{"formula": "hydroxylated monoclinic HfO2(-111), with 2.3 terminal OH and 2.3 bridging OH per nm²", "case": "reaction O-H* + W(NtBu)2(NMe2)2 → O-W(NtBu)2(NMe2)* + HNMe2 (first ligand exchange), 1.31 nm² cell", "xc": "ωB97M-V//r2SCAN+rVV10", "remark": "not checked against measurements", "adsorption energy before reaction (negative if bound) [eV]": -2.19, "reaction energy (from the separated reactants to the separated products) [eV]": -0.95, "reaction energy (from the separated reactants to the separated products, at the best site found) [eV]": -2.87, "reaction energy (from the separated reactants to the adsorbed products, before desorption) [eV]": -1.98, "desorption energy of the gaseous product [eV]": 1.04}